Calculated properties

Task: estimate the PBEsol result for HfTiSi4 (space group Amm2) (remark: doubtful: it includes the strain energy of another functional's geometry).
Answer: formation energy -0.65 eV atom⁻¹

Q: What does r2SCAN give for HfSnO4 (001) (space group P2_1/c) (8.0 Å slab)?
A: The calculated bandgap energy is 2.97 eV.